Calculated properties

Crystal  System  Method  Binding energy per unit area between the two layers [J m-2]
Ga2TeSe  sheet, two layers, turned 180°, Se over Ga  r2SCAN+D3(BJ)  0.249
PbAt2  2D sheet, bilayer, parallel stacking, At over Pb  SCAN+rVV10  0.183